Within PET-MAD-S 1.6 (machine-learned potential), In₅N₂As₃ (space group Imm2, No. 44) is found to have an atomic volume of 22.4 Å^3/atom. Within HSE06, Pd2Si (space group P-62m) is found to have a lowest ω_opt(Γ) (< 0 if imaginary) of 43.76 cm^-1. KN₃ (potassium azide) (space group P4/mmm, No. 123) was studied in PBEsol, where its C44 equals -0.34 GPa. Ti₂Rh (space group I4/mmm, No. 139) (-1% uniaxial strain parallel to [001]) was studied in HSE06 (remark: without LO-TO splitting), where its highest Γ-point phonon frequency equals 378 cm^-1.